DFT results

Calculations on a random distribution of interstitial oxygen in Ni3Al (trinickel aluminide) (space group Pm-3m) (12.0 per 100 lattice sites, begun with parallel moments) with r2SCAN on PBEsol geometries (remark: any ferromagnetism of this host is weak, and may not be real; this functional tends to overestimate metals' moments) yield a N(E_F) of 0.70 states/(eV atom).
Calculations on an S vacancy with added NH near the interface of amorphous Al2O3 on single-layer MoS2 (1.5 Å into the monolayer MoS2 from interface 1) with r2SCAN+rVV10 (remark: one site in one model; the passivant doesn't stay bonded at the defect; not checked against measurements) yield a binding energy (positive if bound) relative to a free NH radical (Fermi level at the VBM of monolayer MoS2) of 6.45 eV.